Simulation summary

Within HSE06 + Boltzmann transport with a constant mean free path, Ca3Pd (Pnma, no. 62) (r2SCAN structure, axes c < a < b) (remark: not checked against measurements) is found to have a transverse orbital magnetoresistance Δρ/ρ at Bλ = 100 T nm (averaged over three axes) of 6.4 %, a transverse orbital magnetoresistance Δρ/ρ at Bλ = 1000 T nm (averaged over three axes) of 130 %, an orbital magnetoresistance with field parallel to current (average of three axes, B times mean free path = 100 T nm) of 3.4 % and an orbital magnetoresistance with field parallel to current (average of three axes, B times mean free path = 1000 T nm) of 49 %.
Within ωB97M-V//ωB97X-D3(BJ), dissociative electron attachment to gas-phase C2F5I giving CF2ICF2⁻ (a weakly bound complex of fragments) + F (parent molecule: pentafluoroiodoethane) (remark: not checked against measurements) is found to have a thermochemical threshold at 0 K of 2.10 eV.
Within r²SCAN with semicore states, an O atom (bonded to 1 In, 1 Ga and 2 Zn at 1.88 to 2.29 Å) in amorphous InGaZnO4 quenched at 3 K/ps (defect-free, quenched sample 5) (remark: such values missed their lab check; a learned potential made the glass) is found to have a ¹⁷O quadrupolar coupling constant C_Q of -2.34 MHz.
Within PBE0-D3(BJ)//ωB97X-D3(BJ), the gas-phase dissociation In(CH2SiMe3)Cl2 → InCl2 + CH2SiMe3 (remark: not checked against measurements) is found to have a bond dissociation energy at 0 K of 2.66 eV.
Within r²SCAN+rVV10, HCl on the Ge(100)-(2×1):Cl surface, one Cl on every dimer atom (coverage 0.78 per nm², intact) is found to have an adsorption-induced deformation energy of the surface of 0.00 eV, an energy cost of distorting the adsorbate from its free geometry to its adsorbed geometry of 0.00 eV, an interaction energy of adsorbate and substrate frozen in their adsorbed geometries of -0.16 eV, a nonlocal vdW term of the adsorption energy of -0.08 eV, an adsorption-induced change in zero-point energy of 0.02 eV and a highest-frequency harmonic mode of the adsorbate of 2928 1/cm.
an isolated slab with 6 metal-atom layers built from bulk P42/nmc Hf0.5Zr0.5O2 in the (110) orientation (indexed on a 3.6 × 3.6 × 5.2 Å cell, Hf and Zr in alternate planes, with 2 HF taken up on each face per 26 Å² cell) was studied in HSE06 on r²SCAN+rVV10 geometries (remark: not checked against measurements; it may have no barrier to the lower form; sensitive to the arrangement of H; only metastable; the k-mesh can miss a band edge), where its mean ionization potential (IP) of the top and bottom surfaces equals 8.28 eV, its mean electron affinity of the two faces equals 2.17 eV and its computed energy band gap (counting any surface states) equals 6.11 eV.
The reaction Ru(tmm)(CO)3 → Ru(tmm)(CO)3* (between the inhibitors; Ru(tmm)(CO)3 = tricarbonyl(trimethylenemethane)ruthenium) at a full inhibitor layer of benzaldehyde (bound by benzaldehyde → C7H5O* + ½ H2; 2.5 per nm²), less one molecule per cell, on clean ruthenium (0001) surface (1.57 nm² cell, gas at 10 Pa) was studied in transition-state theory on r²SCAN+rVV10 (remark: not checked against measurements; from a constrained structure, not a true saddle; the inhibitors move aside, over an unknown barrier; the top may be a constrained point on the way into the layer; with estimated vibrations), where its log10 of the net rate per site in s⁻¹ at 150 °C, ignoring competing reactions equals 2.0, its log10 of the net rate per site in s⁻¹ at 250 °C, ignoring competing reactions equals 1.3 and its log10 of the net rate per site in s⁻¹ at 350 °C, ignoring competing reactions equals 0.8.
the gas-phase dissociation GaCpCl2⁺ (rearranged) → GaCpCl⁺ + Cl was studied in ωB97M-V//ωB97X-D3(BJ) (remark: not checked against measurements), where its ΔE_diss(0 K) equals 2.10 eV.
Within LAK on r²SCAN geometries, an In atom (bonded to 5 O at 2.04 to 2.29 Å) in amorphous mixed oxide of indium, gallium and zinc in the atomic proportions 4:1:1 (defect-free, quenched sample 4) (remark: such values missed their lab check, which had only other elements; a learned potential made the glass; the sign means little, as η is near 1) is found to have a ¹¹⁵In nuclear quadrupole coupling constant (C_Q) of 144 MHz.
Within HSE06, the Rh_Ge defect in GeSi3 (P-4m2, no. 115) (an ordered alloy) (remark: this method missed its lab check on levels) is found to have a photoluminescence linewidth at 300 K for recombination of a conduction-band electron with the defect in charge state +1 of 0.22 eV.
Within r²SCAN-D4//ωB97X-D3(BJ), the electron-attachment-induced cleavage of vapor-phase NbFCl2 into neutral NbCl2 and the atomic fluorine anion (remark: not checked against measurements) is found to have a thermochemical threshold at 0 K of 2.60 eV.
Within r²SCAN+rVV10, wurtzite-structure GaN containing 12.5 at.% zinc and 12.5 at.% hafnium relative to total cations (stress-free, one quasi-random Ga36Zn6Hf6N48 cell) (remark: not checked against measurements) is found to have a static dielectric tensor component ε_11 = ε_22 at constant strain (3 ∥ c) of 10.44 and an ε_33^S (static) of 13.10.
Within harmonic transition-state theory on r²SCAN+rVV10//rev-vdW-DF2, the elementary step SiBr3* + * → SiBr2* + Br* on Mo(321) (remark: the same calculation in rev-vdW-DF2 missed its lab check on barriers; a reactant or product has no intact minimum; further bonds break past the saddle) is found to have a decadic logarithm of the forward rate coefficient in s⁻¹ at 200 °C of 11.5, a decadic logarithm of the forward rate coefficient in s⁻¹ at 300 °C of 11.7 and a decadic logarithm of the forward rate coefficient in s⁻¹ at 400 °C of 11.8.
The H_i–O_i pair in bixbyite Y2O3 (charge +1, atom: Y with 7 O at 2.23 to 2.37 Å and 1 H at 2.35 Å, 2.3 Å from the defect) was studied in r²SCAN ΔSCF (remark: such values missed their lab check, which had only other elements), where its Y 3d core-level shift relative to the same site in the perfect crystal equals 0.49 eV, its ΔE_B(Y 3d) relative to the perfect-crystal Y site average equals 0.46 eV, its initial-state component of the yttrium 3d XPS chemical shift, referenced to the same crystallographic site in the defect-free host equals 0.49 eV and its core-hole screening component of the yttrium 3d XPS chemical shift vs. the same crystallographic site in the defect-free crystal equals 0.00 eV.
A free-standing 0.44 nm thick (100) film of Ru2Si (Pnma) (10 atomic layers, both faces Ru-terminated and cut 0.18 Å above the next Si layer) was studied in PBEsol on rescaled r²SCAN geometries (remark: functionals differ widely on its moments), where its highest atom-resolved magnetic moment equals 0.00 Bohr magnetons.
Within optB88-vdW//r²SCAN+rVV10, the reaction [C2F3O2]* + Mo(CO)6 → [C2F3O2]Mo(CO)5* + CO at a full inhibitor layer of CF3COOH (bound by CF3COOH + OH* → C2O2F3* + H2O; 3.6 per nm²), less one molecule per cell, on amorphous Al2O3 with 7.2 OH per 100 Å² of surface (1.11 nm² cell) (remark: not checked against measurements; one patch of a glass that a learned potential made; the slab has a lower form) is found to have a transition-state level, with the zero of energy at the separated reactants of 0.32 eV, a ΔE‡ (from the adsorbed state) of 1.48 eV, a ΔE_rxn (separated reactants → adsorbed products) of 0.15 eV and a ΔE_rxn (separated reactants → separated products) of 0.43 eV.
Within LDA, a 4-layer stack of H-MoTe2 in AbA BcB CbC AcA stacking (sites lettered from the bottom, anions in capitals) (remark: not checked against measurements; the LDA lacks long-range dispersion) is found to have an interlayer binding energy E_b per interface of 14.28 meV Å⁻².
Within PBEsol (partly with r²SCAN force constants) + T-matrix and Boltzmann transport, the Nb_C defect in 3C-SiC (charge +3, Nb relaxed off the site, like an interstitial beside a vacancy, no free-carrier scattering, 1e20 defects/cm³) (remark: the same calculation in r2SCAN missed its lab check on dopants that give free carriers; the defect's scattering is probably a little low; may not be converged in the phonon mesh) is found to have a lattice thermal conductivity (T = 300 K, boundary mean free path Λ_b = 20 nm) of 23.0 W m-1 K-1, a lattice thermal conductivity (T = 300 K, boundary mean free path Λ_b = 100 nm) of 40.4 W m-1 K-1 and a lattice thermal conductivity (T = 300 K, boundary mean free path Λ_b = 1000 nm) of 60.3 W m-1 K-1.
Within r2SCAN, HfO2:Sr (Pca2₁, 3.12% cation-site substitution, 1.56% of O sites vacant for charge balance) ((111) film at -3% biaxial strain, one quasi-random Hf31SrO63 cell) (remark: not checked against measurements) is found to have an a-axis lattice constant of 5.191 Å, a unit-cell edge b of 4.983 Å and a unit-cell parameter c of 5.035 Å.
Ir (Fm-3m, no. 225) (under a constant hydrostatic pressure of 8 GPa, in tension along [111], other stresses relaxed, stress and strain counted from the hydrostatic state) was studied in r2SCAN (remark: past the first instability in r2SCAN), where its relative change in volume ΔV/V_0 under 10% tensile strain equals 6.6 %, its relative change in volume ΔV/V_0 under 12.5% tensile strain equals 8.3 %, its relative change in volume ΔV/V_0 under 15% tensile strain equals 9.8 %, its relative change in volume ΔV/V_0 under 17.5% tensile strain equals 11.5 %, its relative change in volume ΔV/V_0 under 20% tensile strain equals 13.2 % and its relative change in volume ΔV/V_0 under 22.5% tensile strain equals 14.8 %.
Within harmonic transition-state theory on r²SCAN+rVV10//rev-vdW-DF2, the reaction CF3C(O)CO* → CC(CF3)O* + O* on Rh(211) (remark: the same calculation in rev-vdW-DF2 missed its lab check on barriers; the slab's lower magnetic state isn't used) is found to have a decadic logarithm of the forward rate coefficient in s⁻¹ at 200 °C of 5.4, a decadic logarithm of the forward rate coefficient in s⁻¹ at 300 °C of 6.7, a decadic logarithm of the forward rate coefficient in s⁻¹ at 400 °C of 7.6 and a common logarithm of the rate constant of the back reaction in s⁻¹ per site, at 300 °C and unit coverages of 1.5.
a C dangling bond back-bonded to three Si atoms near the interface of SiO2 on the polar faces of 4H-SiC (model 4) (0.9 Å into the 4H-SiC from interface 2, the C face, (000-1), of 4H-SiC against SiO2) was studied in HISS (remark: one site in one model; shallow levels aren't counted), where its equilibrium charge state for E_F = E_VBM of 4H-SiC equals 0.00 e and its defect charge state with the Fermi level at the conduction band edge of 4H-SiC equals -1 e.
Within r²SCAN+rVV10, one Nb atom on free-standing graphene with a single C vacancy whose 3 rim atoms are replaced by N (where it lands) is found to have a Bader charge on the Nb atom of 1.94 e, a Hirshfeld atomic spin moment, Nb of 0.00 Bohr magnetons, a spin moment of the whole cell (N↑ − N↓) of 0 Bohr magnetons, a shortest Nb-N distance of 1.83 Å and a shortest Nb-C distance of 2.04 Å.
Within PBE0-D3(BJ), the gas-phase reaction ZrCp(OiPr)3 → ZrCp(OiPr)2 + OiPr (remark: not checked against measurements) is found to have a reaction enthalpy for bond cleavage at 298 K of 433.9 kJ mol⁻¹ and a ΔS(298 K, 1 bar) for the reaction of 193 J/(mol K).
Within scalar-relativistic CCSD(T), an isolated system of one neutral helium atom and one neutral oxygen atom (lowest electronic state found, relative to the separate atoms) (remark: not checked against measurements) is found to have a V(r = 0.25 Å) of 275.3 eV, a V(r = 0.3 Å) of 178.6 eV, a V(r = 0.35 Å) of 118.1 eV, a V(r = 0.4 Å) of 79.10 eV, a V(r = 0.45 Å) of 53.53 eV and a V(r = 0.5 Å) of 36.55 eV.
Within optB88-vdW//rev-vdW-DF2, CCCHCC adsorbed on the (010) surface of ScSi with mixed Sc/Si termination (lattice parameters c < a < b) (remark: the same calculation in rev-vdW-DF2 missed its lab check) is found to have a ΔE_f [CH4(g)/H2(g) reference] of 7.37 eV.
HBr adsorbate on a clean TiO2(101) substrate (anatase phase) (coverage 0.86 per nm², intact) was studied in rev-vdW-DF2//r²SCAN+rVV10 (remark: not checked against measurements; at best metastable, as a reacted form is lower in r2SCAN+rVV10), where its adsorbate binding energy E_b (more negative = stronger binding) equals -0.35 eV.
A surface Hf atom (bonded to 6 O, and to F of the adsorbate; 1.1 Å below the adsorbate-free surface's top heavy atom) beside reacted WF6 (split into F5OW (with O from the slab, on Hf) and F (on Hf)) on clean (001)-oriented monoclinic HfO2 surface (coverage 0.95 per nm²) was studied in r²SCAN ΔSCF on r²SCAN+rVV10 geometries (remark: its lab check passed, but had no case like this; the surface is metastable, as it has a lower form; its calibration, in a metal, may not carry over; other products may be lower; less sure for a transition metal in a compound), where its Hf 4f7/2 BE (vs. E_vac of the adsorbate-free surface, one-point calibration to experiment) equals 21.96 eV.
Within RPBE//rev-vdW-DF2, SiH3 adsorbed on Si-terminated NiSi2(111) precovered with 3.3 acac per nm² (1.54 nm² cell, acac: acetylacetonate) (remark: the same calculation in rev-vdW-DF2 missed its lab check on clean surfaces) is found to have a ΔE_f [SiH4(g)/H2(g) reference] of 0.17 eV.
Within B2GP-PLYP-D3(BJ)//ωB97X-D3(BJ), the gas-phase dissociative electron attachment e⁻ + NiF(acac) → NiF + acac⁻ (acac: acetylacetonato) (remark: not checked against measurements) is found to have a thermochemical threshold at 0 K of 1.21 eV.
the reaction of adsorbed Mo(NH2)Cl2 to form adsorbed Mo(HCl)(NH)Cl at the molybdenum/nitrogen-terminated (001) face of beta-phase Mo2N was studied in r²SCAN+rVV10//rev-vdW-DF2 (remark: this method puts whole depositions too far uphill), where its Δ_rE for separately adsorbed species equals 1.90 eV.
Within r2SCAN, cleavage along the (10-10) plane of AlN (P63mc, no. 186) (wurtzite structure, cut between atomic planes 1.79 Å apart, with Al and N outermost on both sides) (remark: on a k-mesh that may miss the band edges) is found to have a computed band-gap energy at an unrelaxed cleavage opening of 0.15 Å of 4.83 eV, a computed band-gap energy at an unrelaxed cleavage opening of 0.3 Å of 4.68 eV, a computed band-gap energy at an unrelaxed cleavage opening of 0.45 Å of 4.50 eV, a computed band-gap energy at an unrelaxed cleavage opening of 0.6 Å of 4.27 eV, a computed band-gap energy at an unrelaxed cleavage opening of 0.8 Å of 3.85 eV and a computed band-gap energy at an unrelaxed cleavage opening of 1.05 Å of 3.29 eV.